Calculated properties

1. beta-silicon nitride (P6$_3$/m), boron-hydrogen pair (B$_\text{Si}$–H$_\text{i}$), net spin 1 μB at charge -1 and 0 μB at charge -2, in a metastable form at charge -2: DD-r2SCAN + one-dimensional multiphonon theory with HSE06 coupling (remark: one charge is never the lowest (negative U); it has rearranged away from the named sites; the pair isn't bound at some charges; one vibration describes it poorly; from an extrapolated curve; other routes probably dominate; depends on where the coupling is taken; such values missed their lab check badly, and real capture can be far faster) σ$_p$(T = 300 K) for direct multiphonon capture of a hole at a defect of charge -2 1.2e-17 cm²
2. 4H-silicon carbide (P6$_3$mc), interstitial molybdenum atom, net spin 3 μB at charge +3 and 2 μB at charge +2: HSE06 + one-dimensional multiphonon theory (remark: the spin is unsure; the repulsion is overstated; such values missed their lab check badly, and real capture can be far faster) σ$_p$(T = 300 K) for direct multiphonon capture of a hole at a defect of charge +2 2e-20 cm², σ$_p$(T = 150 K) for direct multiphonon capture of a hole at a defect of charge +2 8.1e-22 cm², σ$_p$(T = 450 K) for direct multiphonon capture of a hole at a defect of charge +2 8.5e-20 cm², C$_p$ (300 K, direct multiphonon capture, defect charge q = +2 before capture) 1.8e-13 cm³/s, E$_a$ of the hole-capture cross-section σ$_p$(T) around 300 K (initial charge state q = +2) 0.10 eV
3. gallium arsenide, interstitial iridium atom, net spin 1 μB at charge +2 and 2 μB at charge +1: DD-r2SCAN + one-dimensional multiphonon theory with HSE06 coupling (remark: the spin is unsure; from an extrapolated curve; such values missed their lab check badly, and real capture can be far faster) σ$_p$(T = 300 K) for direct multiphonon capture of a hole at a defect of charge +1 1.6e-15 cm²
4. monoclinic HfO2 (P21/c), interstitial H, net spin 1 μB at charge 0 and 0 μB at charge -1: r2SCAN + one-dimensional multiphonon theory with HSE06 coupling (remark: one charge is never the lowest (negative U); the host also self-traps holes; from an extrapolated curve; other routes probably dominate; near or past the s-wave limit, so it only shows fast capture; depends on where the coupling is taken; such values missed their lab check badly, and real capture can be far faster) σ$_p$(T = 300 K) for direct multiphonon capture of a hole at a defect of charge -1 4.6e-14 cm²
5. monoclinic IGZO (P2/m), substitutional vanadium on the gallium site, with its cations ordered, net spin 1 μB at charge +1 and 2 μB at charge 0: HSE06 + one-dimensional multiphonon theory (remark: the carrier changes its orbital on the way; other routes probably dominate; depends on where the coupling is taken; such values missed their lab check badly, and real capture can be far faster) direct MPE electron capture cross section at 300 K (initial charge +1) 2e-17 cm², direct MPE electron capture cross section at 150 K (initial charge +1) 3.5e-18 cm², direct MPE electron capture cross section at 450 K (initial charge +1) 4.4e-17 cm², nonradiative electron capture coefficient at 300 K, direct multiphonon emission, for a center initially in charge state +1 4.7e-10 cm³/s, thermal activation energy of σ$_n$ near 300 K, electron capture at q = +1 0.06 eV
6. corundum (alumina), substitutional cadmium on the aluminum site, net spin 1 μB at charge 0 and 0 μB at charge -1: HSE06 + one-dimensional multiphonon theory (remark: the carrier changes its orbital on the way; from an extrapolated curve; other routes probably dominate; depends on where the coupling is taken; such values missed their lab check badly, and real capture can be far faster) σ$_p$(T = 300 K) for direct multiphonon capture of a hole at a defect of charge -1 7.9e-15 cm², σ$_p$(T = 150 K) for direct multiphonon capture of a hole at a defect of charge -1 1.3e-14 cm², σ$_p$(T = 450 K) for direct multiphonon capture of a hole at a defect of charge -1 6.4e-15 cm², C$_p$ (300 K, direct multiphonon capture, defect charge q = -1 before capture) 6.3e-08 cm³/s, E$_a$ of the hole-capture cross-section σ$_p$(T) around 300 K (initial charge state q = -1) -0.02 eV
7. beta-Ga2O3 (C2/m), vacancy of O, on the O site with 3 Ga neighbours at a mean 1.87 Å, net spin 1 μB at charge +1 and 0 μB at charge 0, in a metastable form at charge +1: HSE06 + one-dimensional multiphonon theory (remark: one charge is never the lowest (negative U); the host also self-traps holes; such values missed their lab check badly, and real capture can be far faster) σ$_p$(T = 300 K) for direct multiphonon capture of a hole at a defect of charge 0 9e-17 cm², σ$_p$(T = 150 K) for direct multiphonon capture of a hole at a defect of charge 0 5.7e-17 cm², σ$_p$(T = 450 K) for direct multiphonon capture of a hole at a defect of charge 0 1.5e-16 cm², C$_p$ (300 K, direct multiphonon capture, defect charge q = 0 before capture) 5.4e-10 cm³/s, E$_a$ of the hole-capture cross-section σ$_p$(T) around 300 K (initial charge state q = 0) 0.03 eV
8. silicon, palladium-hydrogen pair (Pd$_\text{Si}$–H$_\text{i}$), net spin 1 μB at charge 0 and 0 μB at charge -1: HSE06 + one-dimensional multiphonon theory (remark: the spin is unsure; one vibration describes it poorly; such values missed their lab check badly, and real capture can be far faster) direct MPE electron capture cross section at 300 K (initial charge 0) 6.3e-17 cm², direct MPE electron capture cross section at 150 K (initial charge 0) 4e-17 cm², direct MPE electron capture cross section at 450 K (initial charge 0) 8.9e-17 cm², nonradiative electron capture coefficient at 300 K, direct multiphonon emission, for a center initially in charge state 0 1.3e-09 cm³/s, thermal activation energy of σ$_n$ near 300 K, electron capture at q = 0 0.02 eV
9. low quartz (silica), boron-vacancy pair (B$_\text{Si}$–v$_\text{O}$), net spin 0 μB at charge +1 and 1 μB at charge 0, in a metastable form at charge +1: DD-r2SCAN + one-dimensional multiphonon theory with HSE06 coupling (remark: the carrier changes its orbital on the way; from an extrapolated curve; other routes probably dominate; such values missed their lab check badly, and real capture can be far faster) direct MPE electron capture cross section at 300 K (initial charge +1) 2.9e-16 cm²
10. gallium nitride, scandium-vacancy pair (Sc$_\text{Ga}$–v$_\text{Ga}$), net spin 2 μB at charge -1 and 1 μB at charge -2: DD-r2SCAN + one-dimensional multiphonon theory with HSE06 coupling (remark: from an extrapolated curve; such values missed their lab check badly, and real capture can be far faster) direct MPE electron capture cross section at 300 K (initial charge -1) 1.4e-21 cm²
11. rutile (titanium dioxide), substitutional silver on the titanium site, net spin 1 μB at charge -2 and 0 μB at charge -3: HISS + one-dimensional multiphonon theory with HSE06 coupling (remark: depends on the cell's size; such values missed their lab check badly, and real capture can be far faster) direct MPE electron capture cross section at 300 K (initial charge -2) 4.1e-17 cm²